Calculated properties

Crystal, Space group, System, Functional, Remark, Result
excess Al atom in non-crystalline La2Si2O7, -, "charge state q = +1, lowest-energy site per supercell, averaged over supercells", r2SCAN meta-GGA, a learned potential made the glass, Bader charge of Al 1.87 e; total magnetic moment 0 μB
B2Ta, "P6/mmm, #191", aluminum replacing boron, r2SCAN meta-GGA, -, Bader charge on Al 2.03 e; atomic magnetic moment of aluminum 0.0 μB; relaxation volume ΔV_rel 10.9 Å3; d_min(Al-B) 1.97 angstrom; d_min(Al-Ta) 2.54 angstrom